Calculated properties

Calculations on Ni₂CoPd (space group F4̄3m) with AM05 yield a magnetization M of 0.85 μ_B/atom.